Within a learned potential, at 300 K with vibrations, on a structure that the potential relaxed and DFT didn't, tetragonal Cu$_2$AlBS$_4$ (No. 82) is found to have a MLIP atomic volume at 300 K with phonon contributions of 16.34 Å³/atom.
Within a learned potential, at 300 K with vibrations, on a structure that the potential relaxed and DFT didn't, hexagonal Hf$_4$Al$_3$ (No. 191) is found to have a MLIP atomic volume at 300 K with phonon contributions of 19.19 Å³/atom.